Computed values

chalcopyrite ZnSiAs2; PET-OMAD-S (machine-learned potential); K0 71 GPa
RbCdSbBr2Cl4 [C2]; PET-OMat-S (machine-learned potential); K0 12 GPa